Calculated properties

ordered P2Se0.5S2.5 (P1, triclinic) by r²SCAN+D3(BJ) => conduction-band effective mass 1.16 mₑ
Cs2AgAuCl2F4 (Fmmm, orthorhombic) by DFT-PBEsol (remark: doubtful: the gap is so narrow that the bands may be inverted) => conduction-band effective mass 0.18 mₑ
ordered W0.6Mo0.4SSe (Cm, monoclinic) by HISS (remark: doubtful) => conduction-band effective mass 0.58 mₑ
Sr2InGaO5 (Ima2, orthorhombic) by DFT-r2SCAN => conduction-band effective mass 0.31 mₑ
BaSrSbI (R3m, rhombohedral) by DFT (LDA) => conduction-band effective mass 0.33 mₑ
Hf2Ti2SnS10 (C2/m, monoclinic), two-dimensional crystal, 2 layers by HSE06+D3(BJ) => conduction-band effective mass 0.45 mₑ
MgTl2SiTe4 (I-42m, tetragonal) by DFT-PBEsol => conduction-band effective mass 0.31 mₑ
In2Al3P3As2 (Imm2) by EV93 => conduction-band effective mass 0.24 mₑ
Ag2HgGeS3Te (Cm, monoclinic) by HISS => conduction-band effective mass 0.15 mₑ
Ba2Ag2S2Se (C2/m) by PBEsol+D3(BJ) => conduction-band effective mass 0.24 mₑ
RbBr2Cl (Cm) by DFT-r2SCAN => conduction-band effective mass 0.83 mₑ
CaS2C2O6F6 (R-3, rhombohedral) by mBEEF => conduction-band effective mass 0.82 mₑ
ordered Cs1.5Rb0.5KSb (P3m1, trigonal) by DFT-r2SCAN => conduction-band effective mass 0.19 mₑ
Li3NbO4 (Pmn21) by DFT-r2SCAN => conduction-band effective mass 3.51 mₑ
Rb2SnZn2Te4 (C2/m, monoclinic) by DFT-r2SCAN (remark: doubtful) => conduction-band effective mass 0.38 mₑ
ScCuSSe (C2/m) by vdW-DF3-opt1 => conduction-band effective mass 1.04 mₑ
SbSeS (Cm, monoclinic) by r²SCAN+D3(BJ) => conduction-band effective mass 0.30 mₑ
Sc2O2ClBr (Pmm2), sheet, 3 layers by r²SCAN+D3(BJ)-ATM => conduction-band effective mass 1.17 mₑ
La2GeI2 (P-3m1, trigonal), two-dimensional crystal, 1 layer by rVV10 => conduction-band effective mass 0.25 mₑ
As3Se2SCl3 (R3, rhombohedral) by DFT (LDA) => conduction-band effective mass 0.32 mₑ
CsLiCdTe2 (I-4m2) by MS-PBEl => conduction-band effective mass 0.21 mₑ
RaGa2Br6 (R3, rhombohedral), two-dimensional crystal, 1 layer by mTASK (remark: doubtful) => conduction-band effective mass 3.30 mₑ
ordered ZnSi0.75Ge0.25O3 (Cm, monoclinic) by DFT-r2SCAN => conduction-band effective mass 0.42 mₑ
ordered Sn0.5Ge0.5S0.75Se1.25 (Pm, monoclinic) by MVS => conduction-band effective mass 0.49 mₑ